Ir2Pd2CoNi3Si4 in Fmm2, #42
functional: DFT-HSE06
calculated energy gap: 0.00 eV

ordered Mg0.25Hg0.75Se in C2/m, #12
functional: DFT-HSE06
calculated energy gap: 0.77 eV

Pd3Al in Cmmm, #65, same cell size and shape as Ni3Al
functional: HSE03
calculated energy gap: 0.00 eV

Y5P4Sb in R-3m
functional: DFT-HSE06
calculated energy gap: 0.00 eV

SrBi2O4 in R-3m, #166
functional: HSE06+D3
calculated energy gap: 3.33 eV

FePdP in P4/nmm, #129
functional: DFT-PBEsol
calculated energy gap: 0.00 eV

sodium octafluorotantalate in C2/c, #15, under 8 GPa pressure
functional: evGW0@PBEsol
calculated energy gap: 10.18 eV

PbHgSSe in P3m1
functional: GW (G₀W₀@HSE06)
calculated energy gap: 1.18 eV

Ta4Fe2NiPtSn4 in I-4, #82
functional: SCAN0
calculated energy gap: 1.71 eV

Ti6TaAl5 in Cmmm, #65
functional: DFT-r2SCAN
calculated energy gap: 0.00 eV

V4MnIr5 in P4/mmm, #123
functional: DFT-r2SCAN
calculated energy gap: 0.00 eV

Na2H11PO8 in Pmn21, #31
functional: r²SCAN+D3(BJ)
calculated energy gap: 6.04 eV

C14F8S2 in P21/c, #14
functional: DFT (LDA)
remark: doubtful: it relaxed to a cell whose proportions differ from the given one's by over 8%
calculated energy gap: 2.64 eV

MgHgZn2TeSe3 in Cm, Cm order with 50% unlike pairs
functional: DFT-HSE06
calculated energy gap: 1.73 eV

ordered HfS1.5Te0.5 in C2/m, #12, uniaxial strain ∥ [010]: +2%
functional: HSE06+D3(BJ)
calculated energy gap: 0.69 eV

Ga2Al2Se3S in P3m1, #156, under 2 GPa pressure
functional: GLLB-SC
calculated energy gap: 1.62 eV

Ag2SnSe3 in Cmc21, #36
functional: DFT-r2SCAN
calculated energy gap: 0.17 eV
lab value: Ag2SnSe3 (phase not stated): band gap 0.81 eV (293 K, photoelectric gap, photoconductivity)

ordered GaAs0.5Sb0.5 in R3m, #160, under biaxial strain of +1% in the (10-10) plane
functional: DFT-r2SCAN
calculated energy gap: 0.00 eV
lab value: unstrained GaAs0.5Sb0.5 (alloy, F-43m): band gap 0.81 eV

Cu5Li4 in I4/mmm, #139
functional: GAM
calculated energy gap: 0.00 eV

Co6BSnPb in F-43m, #216
functional: DFT-PBEsol
calculated energy gap: 0.00 eV

CS2 in C2/c
functional: HSE06+D3(BJ)
calculated energy gap: 3.70 eV

C16H6S6 in C2/c, #15, under 0.5 GPa pressure
functional: DD-r²SCANH
calculated energy gap: 2.56 eV

TiScBr6 in R-3, #148, same cell size and shape as TiGaBr6
functional: r²SCAN+D3(BJ)
remark: doubtful: the run may have ended in a false, metastable or unconverged electronic or spin state
calculated energy gap: 0.00 eV

CuAgAl2Te4 in P1, #1
functional: DFT-HSE06
calculated energy gap: 0.79 eV